hybrid DFT (HSE06) predicts that a (110)-oriented surface of defect chalcopyrite zinc thiogallate [No. 82] (terminated by a half layer of GaS2 over ZnGaS2, from the bulk band edges) has an ionisation energy of 7.62 eV.